First-principles data

GeSi5N8 in R-3m | PET-MAD-S 1.6 (machine-learned potential) | volume: 8.5 Å³/atom
Fe2Co in Fmmm, +1.5% biaxial strain in the (010) plane | PET-OMat-S (machine-learned potential) | energy relative to the unstrained cell: 5.114 meV/atom | mean in-plane stress, positive in tension: 4.612 GPa